alpha-quartz SiO2 (P3221), As on Si's site, net spin 0 μB at charge +1 and 1 μB at charge 0 by DD-r2SCAN (remark: one charge is never the lowest (negative U); such values missed their lab check) → emission bandwidth at 0 K for hole capture by a center of charge 0 0.75 eV
Si in place of Hf at the 180° domain wall on (100) in polar orthorhombic (Pca21) HfO2, with the tetragonal pattern kept and the polar layers in register, charge 0, defect at (0, 0, 0) of the non-polar parent's cell, one defect per 51 Å² of wall by HSE06 on r2SCAN+rVV10 geometries (remark: not checked against measurements) → absolute domain-to-domain energy difference of the defect 0.006 eV
shorted BaTiO₃-based FeCAP (P4mm phase, (001) orientation) with Pt(001) electrodes, 13 cation planes thick, ending in TiO2, fcc Pt strained to fit the film, abrupt single-domain model, planes counted from the interface that the polarization points away from by r2SCAN+rVV10 (remark: not checked against measurements) → DOS at the Fermi level in cation layer 1 0.13 per eV per cation, DOS at the Fermi level in cation layer 2 0.0085 per eV per cation, DOS at the Fermi level in cation layer 3 0.018 per eV per cation, DOS at the Fermi level in cation layer 4 0.00033 per eV per cation, DOS at the Fermi level in cation layer 5 0.0090 per eV per cation, DOS at the Fermi level in cation layer 6 0.00025 per eV per cation
amorphous oxide with a metal composition of In:Ga:Zn = 1:3:2, Zn atom (bonded to 4 O; 3.91 Å from the defect) at an O vacancy (charge 0; the missing O was bonded to 1 In, 1 Ga and 1 Zn; nearest metals Zn at 1.5 Å, Ga at 1.6 Å, In at 2.5 Å, Ga at 3.1 Å and Ga at 3.1 Å) by HSE06 on r2SCAN geometries (remark: such values missed their lab check; a learned potential made the glass) → ⁶⁷Zn quadrupole coupling constant (C_Q) 16.7 MHz
3-layer MoS₂ with AbA BcB CaC stacking, sites lettered from the bottom, anions in capitals, doped by two symmetric gates, carriers at 300 K, atoms held fixed by rev-vdW-DF2 with spin-orbit coupling (remark: not checked against measurements; rough if the carriers fill a light pocket) → Fermi level measured upward from the valence band edge for a 2D hole concentration of 3×10¹³ cm⁻² -83 meV, Fermi level measured upward from the valence band edge for a 2D hole concentration of 1×10¹³ cm⁻² -16 meV, Fermi level measured upward from the valence band edge for a 2D hole concentration of 0.3×10¹³ cm⁻² 26 meV, EF − EC at n = 0.3×10¹³ cm⁻² -59 meV, EF − EC at n = 1×10¹³ cm⁻² -26 meV, EF − EC at n = 3×10¹³ cm⁻² 10 meV
conversion of adsorbed CH₃NC(CH₃)O and adsorbed oxygen into adsorbed CH₃C(O)NCH₂ and adsorbed OH on Ru(0001) by rev-vdW-DF2 (remark: this method missed its lab check) → activation energy relative to the separately adsorbed reactants 1.42 eV
hydrogen-passivated silicon (110) surface, neutral N atom on Si's site, 1.25 nm² cell by rev-vdW-DF2//r2SCAN+rVV10 (remark: r2SCAN+rVV10 missed its lab check; includes a rearrangement of the surface) → segregation energy, 6th atomic layer → first (top) atomic layer (negative = favourable) -1.08 eV, E(layer 2) − E(layer 6) -0.45 eV, energy change on moving the atom from the sixth layer to the third layer 0.04 eV, layer-6-to-layer-4 segregation energy, negative values favour segregation 0.00 eV
bare TiN(100), p-toluidine adsorbed, 1.16 nm² cell by r2SCAN+rVV10 (remark: not checked against measurements) → adsorption energy for molecular (undissociated) adsorption, negative if favourable -1.52 eV